Computed values

[r2SCAN molecular dynamics] a-HfO2 with each replaced O exchanged for 2 F, 5.0 per nm², starting from the bare surface, recoil ejection of HfF5 from the surface, outward-normal kick to the whole HfF5 group incl. shared ligands, 1 Hf-F and 4 F-Hf bonds to the surface, Hf 1.87 Å below the highest atom, 1.19 nm² cell, 0 K (remark: not checked against measurements; a learned potential made the glass): outward kinetic energy left to the HfF5 once it has escaped (estimated after a recoil of 13.77 eV) = 0.97 eV, outward kinetic energy left to the HfF5 once it has escaped (estimated after a recoil of 18.52 eV) = 5.35 eV